{"compound": "In3GaSe4", "space_group": "P3m1", "system": "+2% uniaxial strain along [1-100], other dimensions held", "method": "PBEsol+D3(BJ)", "remark": "doubtful: the gap is so narrow that the bands may be crossed or inverted", "calculated band gap [eV]": 0.13}
{"compound": "Al2NP", "space_group": "R3m, rhombohedral", "system": "(0001) in-plane biaxial strain of -2.4%", "method": "PET-OMat-S+D3(BJ) (machine-learned potential)", "ΔE vs. the undeformed cell [meV/atom]": 11.88, "mean in-plane normal stress in the tension-positive convention [GPa]": -5.704}
{"compound": "RhAsF", "space_group": "P3m1, trigonal", "system": "under 2 GPa", "method": "rev-vdW-DF2", "cell volume per atom [Å^3/atom]": 15.6}
{"compound": "Fe2PtPd", "space_group": "Pmmm, orthorhombic", "method": "MACE-MPA-0 (machine-learned potential)", "remark": "without LO-TO splitting", "highest phonon wavenumber at q = 0 (without LO–TO splitting) [1/cm]": 203}
{"compound": "Pt2IrNiSi4", "space_group": "Pm", "method": "DFT-PBE", "N(E) within ~0.2 eV of E_F [states/eV per atom]": 0.256}
{"compound": "InAlSb2", "space_group": "P-4m2, tetragonal", "system": "ε_[001] = +1.6%, uniaxial", "method": "PET-MAD-S 1.6+D3(BJ) (machine-learned potential)", "lowest q = 0 optical phonon frequency ν_opt (minus sign if imaginary) [1/cm]": 46.44}
{"compound": "alpha-nickel monosulfide", "space_group": "P6_3/mmc, hexagonal", "system": "ε_[1-100] = +1.5%, uniaxial", "method": "DFT-PBE", "average Poisson strain [%]": -0.613}
{"compound": "Y3TiO6", "space_group": "P-62m, hexagonal", "method": "hybrid DFT (HSE06)", "calculated band gap [eV]": 0.00}
{"compound": "AgCuIn2Se4", "space_group": "Aem2, orthorhombic", "method": "PET-OMat-S (machine-learned potential)", "Voigt–Reuss–Hill shear modulus [GPa]": 15.86, "isotropic Young's modulus in the Voigt–Reuss–Hill (VRH) scheme [GPa]": 42.77, "max. Γ phonon freq. (computed cell) [1/cm]": 209.8, "relative energy vs. I-4 ordering [meV/atom]": 27.59, "Poisson's ratio (Voigt–Reuss–Hill average)": 0.348, "polycrystalline longitudinal sound velocity [km s⁻¹]": 3.531}
{"compound": "LuRe2SiC", "space_group": "Cmcm", "method": "SevenNet-l3i5 (machine-learned potential)", "Voigt–Reuss–Hill shear modulus [GPa]": 45.64, "isotropic Young's modulus in the Voigt–Reuss–Hill (VRH) scheme [GPa]": 127.7, "Poisson's ratio (Voigt–Reuss–Hill average)": 0.400, "polycrystalline longitudinal sound velocity [km s⁻¹]": 4.644, "transverse wave speed c_T in a polycrystalline solid [km s⁻¹]": 1.900, "elastic Debye temperature θ_D [K]": 257.2}
{"compound": "Si2GeSn", "space_group": "Pmm2, orthorhombic", "system": "(001) in-plane biaxial strain of +2%", "method": "PBE0", "remark": "doubtful: the step to a band edge, which was taken from another method's bands, may not hold here", "calculated band gap [eV]": 1.32}
{"compound": "Zn2Si", "space_group": "I4_1/amd, tetragonal", "system": "fixed Zn2Ge cell", "method": "DFT-PBE", "N(E) within ~0.2 eV of E_F [states/eV per atom]": 0.389}
{"compound": "HgZnS2", "space_group": "P3m1, trigonal", "method": "PBE+D4", "orientationally averaged effective hole mass (harmonic average) [m_e]": 0.173}
{"compound": "β-silicon nitride", "system": "uniaxial [0001] strain of +1.5%, laterally clamped", "experiment": "unstrained Si3N4 (amorphous): band gap 5.0 eV (298 K)", "method": "GFN1-xTB (tight binding)", "calculated band gap [eV]": 4.93}
{"compound": "BaPbSn2O6", "space_group": "P4/mmm, tetragonal", "system": "ε_[001] = +1%, uniaxial", "method": "DFT-PBE", "ΔE vs. the undeformed cell [meV/atom]": 0.823, "uniaxial normal stress (compression negative) [GPa]": 2.072}
{"compound": "TiW", "space_group": "Cmmm, orthorhombic", "system": "(010) in-plane biaxial strain of +1.6%", "method": "MACE-MPA-0 (machine-learned potential)", "cell volume per atom [Å^3/atom]": 16.3}
{"compound": "GeSSe", "space_group": "P3m1, trigonal", "method": "rev-vdW-DF2", "remark": "without LO-TO splitting", "highest phonon wavenumber at q = 0 (without LO–TO splitting) [1/cm]": 333}
{"compound": "HfZr2TaMo2", "space_group": "Imm2, orthorhombic", "method": "SevenNet-l3i5 (machine-learned potential)", "cell volume per atom [Å^3/atom]": 19.6}
{"compound": "ZrSiGe2", "space_group": "P-4m2, tetragonal", "method": "DFT (r2SCAN)", "cell volume per atom [Å^3/atom]": 25.0}
{"compound": "Fe3Ni4", "space_group": "C2/m, monoclinic", "system": "(100) in-plane biaxial strain of -3%", "method": "DFT (r2SCAN)", "calculated band gap [eV]": 0.00}
{"compound": "TiSiC2", "space_group": "P3m1, trigonal", "system": "P3m1 ordering, 25% unlike pairs", "method": "DFT-PBEsol", "relative energy vs. P63mc ordering [meV/atom]": -35.43}
{"compound": "CaSnMoO6", "space_group": "P312", "method": "HSE06@PBE", "calculated band gap [eV]": 3.82}
{"compound": "B2 MgAg", "space_group": "Pm-3m, cubic", "method": "PBE+SOC", "N(E) within ~0.2 eV of E_F [states/eV per atom]": 0.285, "average Fermi velocity [10⁵ m/s]": 12.73}
{"compound": "Heusler Ni2VSn", "method": "DFT (LDA)", "N(E) within ~0.2 eV of E_F [states/eV per atom]": 1.117, "average Fermi velocity [10⁵ m/s]": 2.084, "degree of spin polarisation around E_F [%]": 43.62, "maximum site-projected spin moment [μ_B]": 0.494}
{"compound": "PF5", "space_group": "P63/mmc", "method": "SevenNet-l3i5+D3(BJ) (machine-learned potential)", "cell volume per atom [Å^3/atom]": 13.7}
{"compound": "AgAuCuSn", "space_group": "P3m1, trigonal", "system": "(0001) in-plane biaxial strain of -1%", "method": "PET-OMAD-S (machine-learned potential)", "ΔE vs. the undeformed cell [meV/atom]": 1.619, "mean in-plane normal stress in the tension-positive convention [GPa]": -1.322}
{"compound": "HfZrCN", "space_group": "P4/mmm, tetragonal", "method": "PET-OMAD-S (machine-learned potential)", "stiffness matrix element C44 [GPa]": 130.4, "Poisson's ratio (Voigt–Reuss–Hill average)": 0.223, "polycrystalline longitudinal sound velocity [km s⁻¹]": 6.645, "transverse wave speed c_T in a polycrystalline solid [km s⁻¹]": 3.968, "elastic Debye temperature θ_D [K]": 570.9}
{"compound": "Al2Ga2PAs3", "space_group": "R3m, rhombohedral", "method": "DFT (LDA)", "calculated E_g^dir [eV]": 1.148}
{"compound": "Cr3RuAs4", "space_group": "P2/m, monoclinic", "method": "DFT-PBEsol", "formation energy per atom [eV/atom]": -0.14}
{"compound": "AuCuSn2", "space_group": "P-3m1, trigonal", "system": "(10-10) in-plane biaxial strain of -0.8%", "method": "DFT-PBE", "N(E) within ~0.2 eV of E_F [states/eV per atom]": 0.338, "average Fermi velocity [10⁵ m/s]": 11.07, "ΔE vs. the undeformed cell [meV/atom]": 0.699, "mean in-plane normal stress in the tension-positive convention [GPa]": -0.725}
{"compound": "WMoTe4", "system": "sheet, under an in-plane biaxial strain of +1.2%", "method": "DFT-PBE", "remark": "doubtful", "N(E) within ~0.2 eV of E_F [states/eV per atom]": 0.173}
{"compound": "Fe4Co", "space_group": "R-3m", "method": "DFT (r2SCAN)", "N(E) within ~0.2 eV of E_F [states/eV per atom]": 0.426, "degree of spin polarisation around E_F [%]": -37.98, "maximum site-projected spin moment [μ_B]": 2.791}